DFT results

Calculations on Cu6SnMoSe4S4 (Imm2) with DFT-HSE06 yield an atomic volume of 21.5 A^3/atom.
With HSE06+D3(BJ), we obtain for trigonal Ti<sub>2</sub>ZrTe<sub>6</sub> (P-31m) a minimum optical phonon frequency ω<sub>min</sub> at the Γ point (imaginary modes negative) of 82.84 cm^-1.